m-hafnium oxide, Ba_Hf-W_Hf complex, charge state -1, total spin 1/2, approximate point group C1 by HSE06 -> net spin on all the Ba atoms 0.00 electrons, net spin on all the Hf atoms 0.03 electrons, net spin on all the O atoms 0.21 electrons, net spin on all the W atoms 0.77 electrons